Calculated properties

Within HSE, monoclinic NaAuBaTeSe (No. 3) (remark: doubtful: it includes the strain energy of another functional's geometry) is found to have an energy of mixing from NaAuBaSe2 and NaAuBaTe2 in the P2/c structure of 8.751 meV/atom.